Q: What does PET-MAD-S 1.6 (machine-learned potential) give for Si₂SnGe [P2₁/m]?
A: The atomic volume is 24 A^3/atom.